Simulation summary

| formula | space group | case | theory | remark | result |
|---|---|---|---|---|---|
| amorphous SiO2 | - | one NO molecule, at one cell's bottleneck, in a ring of 7 Si and 7 O atoms, centred 2.07 Å from the nearest atom of the undisturbed glass, closest contact N to O 2.58 Å | rev-vdW-DF2 on r2SCAN+rVV10 geometries | not checked against measurements; a learned potential made the glass; the search can miss sites where the gas takes an electron or reacts | activation energy of permeability (peak of the lowest-barrier path across the glass, gas-phase reference) 0.67 eV; migration energy Em (deepest site to the peak of the lowest-barrier path across the glass) 0.94 eV |
| SiH4/β-Si3N4(0001) with 6.0 NH2 and 6.0 NH per nm² | - | undissociated, 0.67 molecules/nm² | RPA@PBEsol//r2SCAN+rVV10 | not checked against measurements | binding energy to the surface (negative if bound) -0.13 eV |
| (2×2)-O_fcc/Ir(111) at θ_O = 0.25 | - | C atom (bonded to O and 2 C) of intact adsorbed acetylacetone (enol), adsorbate coverage of 0.98 per nm² | PBEsol ΔSCF on r2SCAN+rVV10 geometries | its lab check passed, but had no case like this; a bond of the surface opens | C 1s binding energy (referenced to the Fermi level, calibrated to one measured line) 285.71 eV |
| gaseous S2 | - | name: disulfur | binary-encounter-Bethe (BEB) theory on Hartree-Fock orbitals with an ωB97M-V threshold | not checked against measurements | incident electron energy at maximum ionization cross section 62 eV |
| Si(110) surface with its remaining dangling bonds terminated by H | - | reaction SiH3Cl(g) → SiH2Cl* + H* (dissociative adsorption) at two bonded surface atoms (bare Si and bare Si), 1.25 nm² surface cell | HSE06-D3(BJ)//r2SCAN+rVV10 | r2SCAN+rVV10 missed its lab check on barriers | Ea from the adsorbed state 0.19 eV; ETS relative to separated reactants -0.37 eV; reverse barrier 2.15 eV; overall reaction barrier, maximum energy rise from any state to a subsequent state 0.19 eV |
| La_Hf–V_O complex at the 180° (100) domain wall in orthorhombic Pca2_1 HfO2 | - | no sign change of the tetragonal X2⁻ mode, polar layers in register, net charge +1, defect at fractional positions (0, 0, 0) and (0.25, -0.25, -0.25) of the nonpolar parent, O site with CN = 3, wall area 51 Å² per defect, wall migration by the shift-inside path (O stays in its cation tetrahedron) | HSE06 on r2SCAN+rVV10 geometries | not checked against measurements; depends on the cell's width | ΔE‡ for motion of the undefected domain wall, same area of wall 0.337 eV |
| a-InGaO (In:Ga = 1:2) | - | O atom (bonded to 3 Ga; 2.22 Å from the defect) at an O vacancy (charge +2; the missing O was bonded to 4 Ga; nearest metals Ga at 2.1 Å, Ga at 2.1 Å, Ga at 2.1 Å, Ga at 2.2 Å and Ga at 3.3 Å) | HSE06 on r2SCAN geometries | such values missed their lab check; a learned potential made the glass | C_Q(¹⁷O) 5.78 MHz |
| cubic Au2Pb | No. 227 | at the r2SCAN equilibrium geometry | r2SCAN | - | resistivity–mean free path product, constant-λ approximation 42.5 ×10⁻¹⁶ Ω m² |
| gas-phase ion-pair formation e⁻ + SnCl3(NHtBu) → SnCl2(NHtBu)⁺ + Cl⁻ + e⁻ | - | - | PBE0-D3(BJ)//ωB97X-D3(BJ) | not checked against measurements | thermodynamic threshold energy at 0 K 7.65 eV |
| TaOsTe4 | Pmn21 | r2SCAN structure, axes a < b < c | HSE06 + Boltzmann transport with a constant mean free path | the same calculation in r2SCAN missed its lab check; without dispersion, so weakly bound layers or chains may lie too far apart; so anisotropic that a polycrystal's value can lie far from the mean | apparent carrier concentration from the magnitude of the mean Hall coefficient at 295 K 0.123 ×10²² cm⁻³; 295 K Hall mobility per nm of MFP 7.86 cm²/(V s) |
| bare Mo(110) | - | reaction benzotriazole → C6H4N3* + H* (by C-H scission), 1.12 nm² cell | RPBE//r2SCAN+rVV10 | r2SCAN+rVV10 missed its lab check on barriers | activation barrier relative to the adsorbed state 0.77 eV; ETS relative to the separated reactants -0.62 eV |
| isolated neutral Rb–Tl diatomic system | - | zero of energy at infinitely separated atoms, lowest electronic state obtained | scalar-relativistic MP2 | not checked against measurements; lacks spin-orbit coupling, which matters here | potential energy of interaction with the atoms 1.1 Å apart 175.4 eV; potential energy of interaction with the atoms 1.2 Å apart 116.9 eV; potential energy of interaction with the atoms 1.3 Å apart 79.50 eV; potential energy of interaction with the atoms 1.4 Å apart 54.87 eV; potential energy of interaction with the atoms 1.5 Å apart 38.34 eV; potential energy of interaction with the atoms 1.6 Å apart 27.07 eV |
| gas-phase reaction InH2(OiPr) → InH + iPrOH | - | - | ωB97M-V//PBE0-D3(BJ) | not checked against measurements | ΔH_rxn at 298 K 43.2 kJ mol⁻¹; ΔG (298 K, 1 bar) 2 kJ mol⁻¹; ΔG (500 K, 1 bar) -27 kJ mol⁻¹; ΔG (700 K, 1 bar) -55 kJ mol⁻¹ |
| amorphous InGaZnO4 surface with OH at an areal density of 6.9 nm⁻² | - | F atom (bonded to B, and to Ga of the surface) of intact adsorbed BF3, adsorbate coverage of 0.86 per nm² | r2SCAN ΔSCF on r2SCAN+rVV10 geometries | not checked against measurements; one small patch, and a learned potential made the glass; the surface is metastable, as it has a lower form; partly dissociated, with a bond stretched by over 18%; a bond of the surface opens | ΔBE(F 1s) vs. F bonded to B in BF3(g) -3.81 eV; initial-state contribution to the F 1s core-level shift relative to F bonded to B in gas-phase BF3 -1.40 eV; screening contribution to the F 1s binding energy shift with respect to F bound to B in gaseous BF3 -2.41 eV |
| second transition state in the aqueous cleavage of the Si-N bond of Si(NH2)3-NHSiH3 (a cluster model of silicon nitride) by water (helped by acetic acid) | - | 3 further explicit waters, etchant at 1 mol/L, associative path; at this point: H transfer | ωB97M-V/SMD//B3LYP-D4 | - | Wiberg index of the scissile Si–N bond to the leaving group 0.71; q_IAO(central Si) 1.71 e; IAO charge on the leaving N -1.17 e |
| gas-phase dissociative ionization e⁻ + MoO2Cl(NEt2) → MoO2Cl + NEt2⁺ (rearranged) + 2 e⁻ | - | - | PBE0-D3(BJ)//ωB97X-D3(BJ) | not checked against measurements | thermodynamic threshold energy at 0 K 8.79 eV |